{"formula": "monoclinic La2Rh2In3", "sg": "C2/m", "case": "substitutional gallium impurity at the indium site (next to 2 In, 6 La and 4 Rh), 16.7% Ga substitution", "xc": "rMS-RPBEl", "density of electronic states g(E) within roughly 0.4 eV on either side of the Fermi level [states/eV per atom]": 0.628}
{"formula": "Ta2Mo13", "sg": "P-1", "case": "neutral Ta-on-Mo antisite (site 1 of 7), 30-atom cell", "xc": "DFT-PBEsol", "density of electronic states g(E) within roughly 0.4 eV on either side of the Fermi level [states/eV per atom]": 0.543}
{"formula": "tetragonal Hf2GaAs3", "sg": "P-4m2", "case": "substitutional aluminum impurity at the gallium site, on 1 of 8 sublattice sites", "xc": "DFT-PBEsol", "density of electronic states g(E) within roughly 0.4 eV on either side of the Fermi level [states/eV per atom]": 0.341}
{"formula": "rhombohedral CuCo3Ni2S8", "sg": "R3m", "xc": "DFT (r2SCAN)", "density of electronic states g(E) within roughly 0.4 eV on either side of the Fermi level [states/eV per atom]": 0.455}
{"formula": "tetragonal ZrPt6Ag", "sg": "P4/mmm", "case": "substitutional zinc impurity at the platinum site (next to 4 Ag and 8 Pt), 16.7% Zn substitution", "xc": "DFT-PBEsol", "density of electronic states g(E) within roughly 0.4 eV on either side of the Fermi level [states/eV per atom]": 0.414}
{"formula": "trigonal Sr3AuIn3Ge2", "sg": "P31m", "xc": "hybrid DFT (HSE06)", "density of electronic states g(E) within roughly 0.4 eV on either side of the Fermi level [states/eV per atom]": 0.195}
{"formula": "211 MAX phase Ta2AlC", "case": "substitutional lead impurity at the tantalum site, on 1 of 16 sublattice sites", "xc": "r2SCAN+SOC", "density of electronic states g(E) within roughly 0.4 eV on either side of the Fermi level [states/eV per atom]": 0.331}
{"formula": "hexagonal Zr3Au3Cu2", "sg": "P-62m", "xc": "DFT-PBEsol", "density of electronic states g(E) within roughly 0.4 eV on either side of the Fermi level [states/eV per atom]": 0.896}
{"formula": "tetragonal BaFeCoP2", "sg": "I-4m2", "case": "neutral missing iron atom, 25-atom supercell", "xc": "DFT (LDA)", "density of electronic states g(E) within roughly 0.4 eV on either side of the Fermi level [states/eV per atom]": 0.604}
{"formula": "Ba2CaYTe4", "sg": "P2/m", "case": "neutral Te vacancy (next to 3 Ba, 2 Ca and 1 Y), 32-atom cell", "xc": "AM05", "density of electronic states g(E) within roughly 0.4 eV on either side of the Fermi level [states/eV per atom]": 0.381}
{"formula": "tetragonal Sr2Ir2GaGe", "sg": "P4mm", "xc": "BEEF-vdW", "density of electronic states g(E) within roughly 0.4 eV on either side of the Fermi level [states/eV per atom]": 0.502}
{"formula": "trigonal Nb5WC2N4", "sg": "P3m1", "case": "neutral missing carbon atom (next to 6 Nb), 48-atom supercell", "xc": "hybrid DFT (HSE06)", "density of electronic states g(E) within roughly 0.4 eV on either side of the Fermi level [states/eV per atom]": 0.199}
{"formula": "monoclinic Ga6Se3S2", "sg": "C2/m", "xc": "vdW-DF2", "density of electronic states g(E) within roughly 0.4 eV on either side of the Fermi level [states/eV per atom]": 0.331}
{"formula": "trigonal Hf2Ni3CuAl2", "sg": "P3m1", "case": "neutral antisite aluminum on the nickel sublattice (next to 3 Al, 4 Hf and 4 Ni), 32-atom supercell", "xc": "WC", "density of electronic states g(E) within roughly 0.4 eV on either side of the Fermi level [states/eV per atom]": 0.498}
{"formula": "orthorhombic TiNbW4N6", "sg": "Pmm2", "xc": "HSEsol", "density of electronic states g(E) within roughly 0.4 eV on either side of the Fermi level [states/eV per atom]": 0.347}
{"formula": "orthorhombic Mg3ZrPt2", "sg": "Pmc2_1", "case": "neutral antisite magnesium on the platinum sublattice (next to 5 Mg and 4 Zr), 24-atom supercell", "xc": "DFT (LDA)", "density of electronic states g(E) within roughly 0.4 eV on either side of the Fermi level [states/eV per atom]": 0.537}